First-principles data

Calculations on Y4AuHg (space group P4/mmm) with DFT-PBEsol (remark: without LO-TO splitting) yield a highest zone-center phonon of 149 cm-1. Calculations on orthorhombic VSc2AsO8 (space group #38) (under biaxial strain of +1.5% in the (001) plane) with PET-OMat-S (machine-learned potential) yield an energy relative to the unstrained cell of 3.034 meV/atom and a mean in-plane stress, positive in tension of 2.409 GPa. Calculations on Ni3N (space group P6322) with DFT-HSE06 yield a bulk modulus of 208 GPa. With DFT-r2SCAN, we obtain for rhombohedral AlSc3Zn2O8 (space group #166) (keeping the Zn2Ga3AlO8 lattice) an electron effective mass of 0.55 m_e. Calculations on triclinic AlY3La4O12 (space group #2) (under biaxial strain of +2.4% in the (100) plane) with evGW@r2SCAN yield a calculated band gap of 7.6 eV. Calculations on hexagonal BeNaAs (space group #194) (under biaxial strain of -2% in the (10-10) plane) with DFT (LDA) yield a calculated smallest direct gap of 1.548 eV. With DFT-HSE06, we obtain for orthorhombic AlZnSr6 (space group #65) a calculated band gap of 0.0 eV. With PBE+U, we obtain for tetragonal Fe2RbCs2F7 (space group #139) a formation energy of -2.8 eV/atom. With DFT-PBEsol, we obtain for rhombohedral Fe2Sb3 (space group #167) (under biaxial strain of -1.5% in the (0001) plane) a magnetic moment of 0.2 μB/atom. With DFT-HSE06, we obtain for monoclinic Sn2WS3Te2Se (space group #8) a density of states within about 0.2 eV of the Fermi level of 0.332 states/eV per atom. With WC, we obtain for tetragonal rutile VO2 a magnetic moment of 0.3 μB/atom. With DFT-PBEsol, we obtain for Al5As4Sb (space group I-4) (+2.25% uniaxial strain along [001], other dimensions held) an electron effective mass of 0.32 m_e.